{"formula": "initially clean Mo(211) after adsorption of 12.4 S atoms per nm²", "case": "0.97 nm² supercell", "xc": "r²SCAN+rVV10", "remark": "a rebuilt layer, which a real surface needn't reach; r2SCAN+rVV10's magnetism here may be an artefact; this method missed its lab check on level shifts", "surface work function [eV]": 5.19, "work function change upon surface modification [eV]": 0.99}
{"formula": "Si₀.₅Ge₀.₅(100) with every dimer's Si capped by OH and its Ge by H, the OH groups on alternate sides of the row", "case": "band of the symmetric Mo-O stretch of O bonded to Mo (one mode per cell) at the reacting site after the step O-H* + MoO2Cl2 → O-MoO2Cl* + HCl, 1.2 nm² surface cell", "xc": "r²SCAN+rVV10", "remark": "one random arrangement of the alloy; the product may have lower forms", "harmonic frequency [cm-1]": 992, "harmonic wavenumber after deuteration (H → D) [cm-1]": 992}